Computed values

| crystal | symmetry | case | theory | remark | result |
|---|---|---|---|---|---|
| HfO2 | Pca21 | C on O's site next to La on Hf's site, in its lowest form at each charge | hybrid DFT (HSE06) | the supercell may bias an open shell's anisotropy; a charge isn't stable at this strain; not checked against measurements | transition level above the valence band top at +2% biaxial strain in the (001) plane (0/-1) 3.384 eV; transition level above the valence band top at +1% strain under uniaxial stress along [100] (0/-1) 3.309 eV |
| wurtzite GaN | P63mc, no. 186 | pair made of As on the N site and Ca on the Ga site, in its lowest form at each charge | hybrid DFT (HSE06) | its two charges lie on unlike sites or axes; a charge isn't stable at this strain; not checked against measurements | transition level above the valence band top at +2% biaxial strain in the (001) plane (+1/0) 0.268 eV |